## monoclinic Ba<sub>2</sub>Pt<sub>2</sub>Au<sub>2</sub>BiAsSb<sub>2</sub> (#6)
rSCAN results
density of states within about 0.4 eV of the Fermi level: 0.330 states/eV per atom

## orthorhombic CoPt<sub>6</sub>In intermetallic (#47)
BEEF-vdW results
density of states within about 0.4 eV of the Fermi level: 0.966 states/eV per atom
largest spin moment on one atom: 2.095 μB

## trigonal Hf<sub>3</sub>Zr<sub>3</sub>NiBi<sub>2</sub> intermetallic (#157), neutral vacancy on the hafnium sublattice (VHf), 27-atom cell
r2SCAN results
density of states within about 0.4 eV of the Fermi level: 0.741 states/eV per atom

## L12 TaRh<sub>3</sub>, platinum incorporated on the tantalum sublattice (PtTa), 1 in 8
HSE12s results
density of states within about 0.4 eV of the Fermi level: 0.494 states/eV per atom

## orthorhombic Mn<sub>3</sub>AlB<sub>4</sub> (manganese aluminum boride) (#47), gallium incorporated on the boron sublattice (GaB) (8-fold site), 1 in 16
r2SCAN results
remark: doubtful: the cells may be in different spin or electronic states, so their differences needn't come from the stated change
density of states within about 0.4 eV of the Fermi level: 0.416 states/eV per atom
spin polarisation near the Fermi level: -36.73 %
net spin moment of the cell: 26.87 μB
largest spin moment on one atom: 2.467 μB

## trigonal ordered Hf<sub>0.5</sub>Zr<sub>1.5</sub>N (#164)
r2SCAN+SOC results
density of states within about 0.4 eV of the Fermi level: 0.667 states/eV per atom

## rhombohedral Mg<sub>2</sub>Fe<sub>3</sub>P (magnesium iron phosphide) (#166)
HSE06 results
remark: not the ground state; doubtful: the run may have ended in a false, metastable or unconverged electronic or spin state
density of states within about 0.4 eV of the Fermi level: 0.453 states/eV per atom
spin polarisation near the Fermi level: -41.67 %

## Ca2PdAl3 (P63/mmc), Sr substituting for Ca, 1 in 12
LDA results
density of states within about 0.4 eV of the Fermi level: 0.442 states/eV per atom

## trigonal Cu<sub>2</sub>Al<sub>3</sub> intermetallic (#164), zinc incorporated on the copper sublattice (ZnCu), 1 in 12
HSE06 results
density of states within about 0.4 eV of the Fermi level: 0.225 states/eV per atom

## monoclinic YPt<sub>3</sub>P (yttrium platinum phosphide) (#6), sulfur incorporated on the phosphorus sublattice (SP), 1 in 6
r2SCAN+rVV10+SOC results
density of states within about 0.4 eV of the Fermi level: 0.453 states/eV per atom

## tetragonal Cu<sub>2</sub>SiTe<sub>4</sub> (#111), indium incorporated on the copper sublattice (InCu), 1 in 8
PBEsol results
density of states within about 0.4 eV of the Fermi level: 0.575 states/eV per atom

## Mn5Si3-type Zr<sub>5</sub>Si<sub>3</sub>, chromium incorporated on the zirconium sublattice (CrZr) (8-fold site), 10% Cr
LDA results
density of states within about 0.4 eV of the Fermi level: 0.557 states/eV per atom

## orthorhombic Hf<sub>2</sub>CrN<sub>3</sub> (hafnium chromium nitride) (#71)
SOGGA11 results
density of states within about 0.4 eV of the Fermi level: 0.365 states/eV per atom
spin polarisation near the Fermi level: -21.12 %
largest spin moment on one atom: 2.054 μB

## trigonal CrHfCN (#156), neutral vacancy on the hafnium sublattice (VHf) (next to 6 N), 48-atom cell
r2SCAN+rVV10 results
density of states within about 0.4 eV of the Fermi level: 0.336 states/eV per atom
spin polarisation near the Fermi level: 72.85 %
net spin moment of the cell: 30.17 μB
largest spin moment on one atom: 2.482 μB

## Ag3Al (C2/m), Cd substituting for Al, 1 in 8
HSEsol results
density of states within about 0.4 eV of the Fermi level: 0.242 states/eV per atom

## triclinic Y<sub>3</sub>Ge<sub>2</sub>Si<sub>2</sub> (#2)
SOGGA results
density of states within about 0.4 eV of the Fermi level: 0.425 states/eV per atom